Calculated properties

[r2SCAN meta-GGA] La₄O₄Se₂S [Amm2]: net moment = 0.00 μB per atom
[r2SCAN+rVV10] (111) LaRu₃C surface [Pm-3m]: work function = 3.70 eV